First-principles data

| Crystal | Space group | Case | Method | Remark | Result |
|---|---|---|---|---|---|
| monoclinic Ti$_{2}$Te$_{3}$ | C2/m, no. 12 | - | r2SCAN | - | shortest distance between two atoms 2.726 Å |
| triclinic Sn$_{4}$Si$_{4}$C$_{3}$Ge$_{5}$ | P1, no. 1 | - | PBEsol | - | density of states within about 0.4 eV of the Fermi level 0.117 states/eV per atom |
| monoclinic Al$_{3}$BP$_{4}$ | Cm, no. 8 | - | GFN1-xTB (tight binding) | - | volume 19.0 Å³ per atom |
| Hf3Sn2S2Se8 | P-3m1 | neutral Se vacancy (site 4 of 4), 45-atom cell | LDA | doubtful | net spin moment of the cell 0.120 μB; largest spin moment on one atom 0.019 μB |
| A15 V3Ge | Pm-3n | In substituting for V, 1 in 24 | PBEsol | - | substitution energy 1.37 eV |
| monoclinic Ba$_{2}$FeSe | P2$_{1}$/m, no. 11 | - | HSE06 | - | computed band gap 0.00 eV |
| orthorhombic SrMg$_{2}$Pt | Cmcm, no. 63 | - | LDA | - | computed band gap 0.00 eV |
| tetragonal Mg$_{2}$AgGaS$_{4}$ | I$\bar{4}$2m, no. 121 | (100) surface, 5.7 Å film | PBEsol | - | computed band gap 1.75 eV |